Simulation summary

revTPSS gives La2BiO2 (I4/mmm) (-1.6% biaxial strain in the (001) plane) a density of states within about 0.2 eV of the Fermi level of 0.149 states/eV per atom.
DFT (LDA) predicts that Mg5TiAl2 (C222) has a calculated band gap of 0.00 eV.
DFT (PBEsol) gives CuBTeSe (Cc) a mean electron mass of 0.42 m_e.
PBEsol+DMFT predicts that hexagonal BaPdO3 (P6322) has a largest lasting moment of a d shell in the paramagnet of 0.029 μB and a largest instantaneous moment of a d shell of 1.112 μB.